Computed values

Within r²SCAN+rVV10, an isolated slab with 8 metal-atom layers built from bulk ferroelectric Pca21 HfO2 in the (110) orientation (bulk P along [001], HCl surface density of 1 per 36 Å² on each of the two faces) (remark: not checked against measurements; sensitive to the arrangement of H; the k-mesh can miss a band edge) is found to have an electron affinity E_vac − E_C (bulk E_C, avg. of both faces) of 3.09 eV.

a free-standing ZrO2 slab (parent phase: monoclinic P21/c, orientation: (011), cation layers: 8) (no adsorbates) was studied in HSE06 on r²SCAN+rVV10 geometries (remark: not checked against measurements; the k-mesh can miss a band edge), where its electron affinity E_vac − E_C (bulk E_C, avg. of both faces) equals 1.72 eV.

Within r²SCAN+rVV10, an isolated slab with 6 metal-atom layers built from bulk ferroelectric Pca21 Hf0.5Zr0.5O2 in the (001) orientation (polar c axis, alternating Hf/Zr planes, (1×2) surface cell, 1 O²⁻ added to the positive face and as many removed from the negative face per 53 Å²) (remark: not checked against measurements; it may have no barrier to the lower form; only metastable; the k-mesh can miss a band edge) is found to have an electron affinity χ of the positively poled surface, referenced to the bulk conduction band minimum of 2.93 eV and an EA (bulk band edge, negative polar face) of 3.56 eV.